Calculated properties

SiH2(NHtBu)2 adsorbed on bare GaN(10-10), coverage 0.55 × 10¹⁴ cm⁻², molecular state; ωB97M-V//r²SCAN+rVV10 (remark: not checked against measurements; partly dissociated, with a bond stretched by over 18%); E<sub>ads</sub> (negative for stable adsorption) -4.00 eV